Computed values

tetragonal Ir-Ni-Cu-Al compound IrNiCu3Al5 (P4mm, #99); MACE-MPA-0 (machine-learned potential); incompressibility 155 GPa
trigonal ordered CdSe0.5Te0.5 (P3m1, #156); DFT-r2SCAN; incompressibility 45 GPa
orthorhombic Mg2Sn2PAs3 (Amm2, #38); MACE-MPA-0 (machine-learned potential); incompressibility 46 GPa
tetragonal gallium vanadium oxide GaVO4 (I41/amd, #141); DFT-PBEsol; incompressibility 185 GPa
monoclinic cobalt boride Co5B2 (C2/c, #15); SevenNet-l3i5 (machine-learned potential); incompressibility 243 GPa
rhombohedral lutetium yttrium aluminum oxide Lu2YAlO6 (R-3, #148); SevenNet-0 (machine-learned potential); incompressibility 132 GPa
monoclinic Rh-Ni compound Rh2Ni (C2/m, #12); SevenNet-0 (machine-learned potential); incompressibility 262 GPa
tetragonal Au-Pd-In compound Au2PdIn (I4/mmm, #139); DFT-PBEsol; incompressibility 152 GPa
AgCuNiSn (Pmmm); PET-OMat-S (machine-learned potential); incompressibility 113 GPa
L12-ordered Fe3Pt; DFT-PBEsol; incompressibility 183 GPa
monoclinic ordered Mg0.25Zn0.75Se (Cm, #8); DFT-PBEsol; incompressibility 59 GPa
hexagonal Hf-Sn compound Hf2Sn (P63/mmc, #194); DFT-r2SCAN; incompressibility 121 GPa
monoclinic Sc6GeC (P2/m, #10); MACE-MPA-0 (machine-learned potential); incompressibility 57 GPa
monoclinic Mn-Au-Li compound MnAu6Li (C2/m, #12); MACE-MPA-0 (machine-learned potential); incompressibility 112 GPa
cubic Nb-Co-Pt compound NbCo4Pt (F-43m, #216); DFT (LDA); incompressibility 272 GPa
monoclinic AsFCl2 (Cm, #8); PET-MAD-S 1.6+D3(BJ) (machine-learned potential) (remark: doubtful: it relaxed to a cell whose proportions differ from the given one's by over 8%); incompressibility 8 GPa
tetragonal V-Cr-Cu compound V2CrCu (P4/mmm, #123); DFT-HSE06; incompressibility 217 GPa
hexagonal BaHOI (P63mc, #186); SevenNet-0 (machine-learned potential); incompressibility 23 GPa
Ta7Co (Im-3m); DFT-PBEsol; incompressibility 211 GPa
Ta2Nb2Ni5 (Immm), on the lattice of Ta2Nb2Ir5; DFT-PBEsol; incompressibility 80 GPa
orthorhombic barium magnesium lanthanum oxide BaMgLa2O5 (Immm, #71); MACE-MPA-0 (machine-learned potential); incompressibility 111 GPa
tetragonal Mg2HfZrIr2Ga2 (P-4m2, #115); PET-OMat-S (machine-learned potential); incompressibility 124 GPa
orthorhombic Nb2Mo2CN2 (Imm2, #44); SevenNet-0 (machine-learned potential); incompressibility 276 GPa
orthorhombic La2AsTe (Cmme, #67); DFT-PBEsol; incompressibility 66 GPa
tetragonal Rh-Mn compound Rh5Mn (P4/mmm, #123); DFT-PBEsol; incompressibility 274 GPa
Ti5WMn4 (P4/mmm); DFT-PBEsol; incompressibility 201 GPa
orthorhombic Mg2HgSSe2 (Cmc21, #36); DFT-PBEsol; incompressibility 51 GPa
Y3NiAg2 (P4/mmm); MACE-MPA-0 (machine-learned potential); incompressibility 67 GPa
tetragonal Ir-Co-Al compound Ir2CoAl4 (P4/mmm, #123); DFT-PBEsol; incompressibility 179 GPa
cubic zirconium nitride Zr4N (Pm-3m, #221); DFT-PBEsol; incompressibility 144 GPa
monoclinic Y-Ru-Ga compound Y4Ru4Ga (C2/m, #12); DFT-PBEsol; incompressibility 98 GPa
trigonal lithium hafnium fluoride Li2HfF6 (P-31m, #162); WC; incompressibility 62 GPa